First-principles data

Compound  Space group  System  Method  Remark  Result
PdNiSn4  P4/mmm  at 2 GPa  vdW-DF3-opt1  -  electronic DOS in a window of about ±0.2 eV centered on the Fermi energy 0.436 states/eV per atom
trigonal Ga$_2$LaGe$_2$  P$\bar{3}$m1, #164  -  r2SCAN  -  formation energy per atom -0.5 eV/atom
Mg2CdHg4S7  R3m  +1% biaxial strain in the (0001) plane  PET-MAD-S 1.6+D3(BJ) (machine-learned potential)  without LO-TO splitting  highest optical phonon frequency at Γ 372 cm^-1
orthorhombic NiRh$_4$  Immm, #71  -  PBEsol  -  electronic DOS in a window of about ±0.2 eV centered on the Fermi energy 1.507 states/eV per atom; isotropic shear modulus μ (Hill approximation) 148.7 GPa; Hill Young's modulus E$_H$ 379.6 GPa; polycrystalline Poisson's ratio ν (Hill average) 0.276; v$_L$ (polycrystal) 6.314 km/s; v$_t$ (polycrystal) 3.512 km/s